DFT results

- the reaction Me-amd* → CH3NC(CH3)NCH2* + H* on Ru(10-11), Me-amd: N,N'-dimethylacetamidinate: rev-vdW-DF2 breaking C-H bond distance at the TS 1.46 angstrom, ν_imag of the transition state (magnitude, slab frozen) 885 1/cm, q_Bader(ads) at the TS -0.68 e, ΔZPE‡ (forward) -0.16 eV